Computed values

crystal & space group & case & theory & remark & result \\
\hline
AlN & - & point defect Ge$_{\mathrm{Al}}$, charge +1, atom: Al with 4 N at 1.87 to 1.92 Å, 3.1 Å from the defect & HSE06 ΔSCF on r2SCAN geometries & such values missed their lab check, which had only other elements & binding-energy shift of the Al 2p photoemission peak from its position in the defect-free material 0.57 eV \\
alpha-Al2O3 & R-3c & Cl on O's site next to a vacancy of Al, charge -2, atom: Al with 5 O at 1.77 to 2.08 Å and 1 Cl at 2.25 Å, 2.2 Å from the defect & r2SCAN ΔSCF & such values missed their lab check, which had only other elements & binding-energy shift of the Al 2p photoemission peak from its position in the defect-free material -0.77 eV; Al 2p initial-state CLS vs. defect-free bulk -0.69 eV; screening contribution to the Al 2p binding-energy shift with respect to the pristine crystal -0.08 eV \\
amorphous Al2O3 on amorphous InGaZnO4 & - & Al atom (bonded to 1 F at 1.73 Å and 3 O at 1.74 to 1.75 Å; bonded to the added F; 3.7 Å into the amorphous Al2O3 from the interface) at an O vacancy with added F (charge +1; 2.3 Å into the amorphous Al2O3 from the interface) in a stack & PBEsol ΔSCF on HSE06 geometries & atoms' shifts narrowly missed their lab check; one small model of the interface; the frozen core made Al's shifts 12% off in test molecules & Al 2p binding energy shift with respect to the same atom without the defect 0.64 eV; initial-state contribution to the Al 2p core-level shift relative to the same atom without the defect 0.52 eV; screening part of the defect-induced Al 2p core-level shift (same atom, with vs. without the defect) 0.12 eV \\